Calculated properties

Formula; Symmetry; Functional; Computed minimum direct band gap [eV]; Mass density [g cm⁻³]
Sr2Ge3O8; #166; HSE06; 4.60; 5.27